Simulation summary

With LDA + Kubo-Greenwood on PBEsol geometries, we obtain for randomly distributed Ta vacancies in Ta2N (P-3m1) (12.1 per 100 lattice sites, or 18% of the Ta sites, atoms at rest, averaged over directions) (remark: not checked against measurements) a ρ_res of 219 μΩ-cm and a specific residual resistivity of the defects ρ_0/c of 18 μΩ cm per % of sites.
Calculations on an O-vacancy complex with 2 N in place of 2 neighboring O, near the interface between amorphous Al2O3 and the amorphous InGaZnO4 beneath it (1.2 Å into the amorphous Al2O3 from interface 1) with HSE06 (remark: one site in one model; shallow levels aren't counted; the defect moves or rebonds away from this site; includes a wider rearrangement of the stack) yield a lowest-formation-energy charge state with the Fermi level at the valence band edge of amorphous InGaZnO4 of 4 e and a thermodynamically stable charge state for E_F at the a-InGaZnO4 CBM of 0.00 e.
Calculations on a phosphorus substitutional on carbon (P_C) in 4H-SiC (4H polytype, charge +1, on the C site with 4 Si at 1.89 Å, atom: P with 4 Si at 2.14 to 2.15 Å, part of the defect) with HSE06 ΔSCF on r2SCAN geometries (remark: such values missed their lab check, which had only other elements) yield a P 2p binding energy minus that of phosphorus substituting for silicon in charge state +1 of -3.10 eV.
With RPBE//rev-vdW-DF2, we obtain for the reaction SiN(CH3)2* + H* → HN(CH3)2* + Si* on Si-terminated TaSi2(10-12) (remark: not checked against measurements) a reaction energy with each species adsorbed separately of 0.13 eV.
With RPBE, we obtain for CoSi2 (Fm-3m) (fluorite-type structure, in compression along [110], other stresses relaxed) (remark: not checked against measurements; in r2SCAN an instability sets in before the peak) a theoretical compressive strength at the first true-stress peak of 19.0 GPa and an engineering compressive strain at the ideal compressive strength of 19 %.
With PBE0-D3(BJ), we obtain for the gas-phase reaction Sn(OH)4 → Sn(OH)3 + OH (remark: not checked against measurements) a BDE_298 of 354.4 kJ mol⁻¹ and a ΔS of reaction at T = 298 K and p = 1 bar of 165 J/(mol K).
Calculations on a freestanding ZrO2 membrane with (110) faces and 6 cation layers, derived from the tetragonal P42/nmc polymorph (indexed on a 3.6 × 3.6 × 5.2 Å cell, with 1 × (O added as a peroxide) on each face per 26 Å² cell) with r2SCAN on r2SCAN+rVV10 geometries (remark: not checked against measurements) yield a total energy of the corresponding bulk phase relative to the bulk m-phase (P21/c) of 79.8 meV per cation.
With BEEF-vdW on rescaled rev-vdW-DF2 geometries, we obtain for Co in place of one Ta atom in the top plane of the Ta(110) surface (remark: the same calculation in rev-vdW-DF2 missed its lab check on pure metals; a lower magnetic state may have been missed) an E_f(Co_Ta) referenced to solid Ta and FM bulk Co of -0.29 eV.
Calculations on a free-standing (0001) slab, 1.71 nm thick, of Ru (P63/mmc) (8 atomic layers, with 7.9 N atoms/nm² adsorbed in an ordered layer on the top face, 300 K, current along [11-20]) with RPBE on rescaled r2SCAN geometries (remark: not checked against measurements) yield a G_ball/W of 25.7 G₀/nm, a ballistic conductance normalised to cross-sectional area of 1.15 ×10¹⁵ S/m², a ballistic conductance per area normalized to the bulk value of 0.804, an electrical conductivity normalized to the bulk value for the same constant relaxation time of 0.550 and a fraction of the adsorbate-free film's ballistic conductance along the same lattice direction of 0.774.
Calculations on Ir4Si5 (P21/m) with optB88-vdW//rev-vdW-DF2 yield a heat of formation of -0.58 eV per atom.
Calculations on the reaction B(OH)3(g) + e⁻ → B(OH)2⁺(g) + OH(g) + 2e⁻ with PBE0-D3(BJ)//ωB97X-D3(BJ) (remark: not checked against measurements) yield a 0 K thermochemical threshold energy of 12.96 eV.
With LDA on r2SCAN+rVV10 geometries, we obtain for a free-standing (010) film of 6 cation layers cut from monoclinic (P21/c) HfO2 (1×2 cell, bare) (remark: not checked against measurements) a surface formation energy (mean of both faces) of 1.73 J m-2, an excess energy over the monoclinic bulk crystal (space group P21/c) of 475.0 meV per cation and an absolute vacuum-level difference between the two surfaces of 0.00 eV.